First-principles data

According to DFT-r2SCAN, Zn₄AuPt₃ (space group I4/mmm, tetragonal) has a density of 14.98 g/cm³, a cohesive energy of 3.82 eV/atom and a states at Fermi level of 0.181 per eV per atom.
According to DFT-r2SCAN, Zr₃O₃N₂ (space group Cmcm, orthorhombic) has a volume of 14.3 Å³/atom.